DFT results

We ran PBEsol on the (001) surface plane of iron (Fe) [#225] (film thickness 6.8 Å) (remark: doubtful) and found that its maximum spin magnetic moment on a single atom is 2.560 Bohr magnetons.
We ran r2SCAN+SOC on VW2CN2 [#187] and found that its mean atomic volume is 9.7 Å³/atom.
We ran HSE06 on the (11-20) surface plane of V4AuCuC2 [#187] (film thickness 7.2 Å) (remark: doubtful: it includes the strain energy of another functional's geometry) and found that its surface energy is 2.68 J/m².
We ran r2SCAN+rVV10 on the (001) surface plane of germanium dioxide (GeO2) [#12] (film thickness 6.0 Å) and found that its electron affinity χ is 5.24 eV.
We ran HSE06@PBE on the (001) surface plane of monoclinic aluminum niobate [#12] (film thickness 6.2 Å) and found that its electron affinity χ is 2.37 eV.
We ran r2SCAN+rVV10 on CoNb2Se6 [#12] and found that its average distance d_avg from Nb to the 7 nearest atoms is 2.630 Å.
We ran HSE06 on Ni substituting for Pd in Pd6Cu2B [Fm-3m] (1 in 24) (remark: doubtful) and found that its near-Fermi-level density of states (DOS, window half-width ≈ 0.4 eV) is 0.312 states/eV per atom.
We ran PBEsol on Ca substituting for Sr in infinite-layer SrCuO2 [P4/mmm] (1 in 8) and found that its near-Fermi-level density of states (DOS, window half-width ≈ 0.4 eV) is 0.204 states/eV per atom.